- Sc2HfN3 (Immm): DFT (PBEsol) net magnetization 0.0 μ_B/atom
- TmPtAs (P63/mmc): Meep, on r2SCAN contrast of the reticle's dense line/space pattern 97.7 %, mask's best-focus shift between two pitches 5.6 nm
- ordered ScMg0.75Zn0.25 (#123): r2SCAN meta-GGA ΔEf -0.1 eV per atom
- AgMgGaSe3 (Cc), (111) surface: r2SCAN+rVV10 surface energy σ 0.6 J m⁻²
- ordered Mg0.5Cd0.5SnP2 (#82), (312) slab: r2SCAN+rVV10 (remark: may be polar) surface energy σ 1.0 J m⁻²
- HfNTi (#65): G₀W₀@r2SCAN excited-electron lifetime at 2 eV from one-shot GW 4.7 fs, single-shot GW inelastic MFP of excited electrons at 2 eV 1.4 nm, single-shot GW inelastic MFP of excited electrons at 5 eV 0.3 nm, τh at 2 eV (G₀W₀) 4.0 fs, inelastic mean free path (IMFP) of 2 eV holes from G₀W₀ 1.0 nm
- zinc-blende MgSe (F-43m): r2SCAN with the gap of HSE06, with independent particles largest principal refractive index in the long-wavelength limit 2.08, effective single-oscillator energy 6.9 eV
- AgIn3Sb2Te2 (#115): r2SCAN+rVV10 Λ at κ_cum/κL = 0.5 (r2SCAN phonon BTE, 300 K) 42.6 nm, proportion of heat-carrying phonon scattering due to four-phonon interactions in an r2SCAN BTE calculation at 300 K 29.0 %